Calculated properties

TaCp(CO) adsorbed on Si-terminated TaSi2(10-12) by rev-vdW-DF2 (remark: the surface itself rearranges) → closest Ta(ads)–Si(surf) contact 2.47 Å, shortest adsorbate-surface Ta-Ta bond length 3.11 Å, closest C(ads)–Si(surf) contact 1.90 Å, closest C(ads)–Ta(surf) contact 2.17 Å, closest O(ads)–Ta(surf) contact 2.13 Å, longest Ta-C bond length in the adsorbate 2.42 Å